| compound | symmetry | functional | volume [Å³/atom] |
|---|---|---|---|
| cubic CaCdAg₄ | F4̄3m, cubic | rSCAN | 20.4 |
| tetragonal ZrSi₃C₄ | P4̄m2, tetragonal | GFN1-xTB (tight binding) | 12.5 |